Calculated properties

- NaLiTa2O6 [R3, no. 146]: MACE-MPA-0 (machine-learned potential) elastic tensor component C44 65.38 GPa, Voigt-Reuss-Hill Poisson ratio ν_VRH 0.222, isotropic aggregate V_P 5.347 km s⁻¹, transverse acoustic velocity v_T in polycrystalline form 3.197 km s⁻¹, Debye temperature from elastic constants 463.8 K
- Ta4N5 [I4/m, no. 87], V_N[0] (5-fold site), 36-atom cell, Ta-rich: r²SCAN ΔE_f 0.60 eV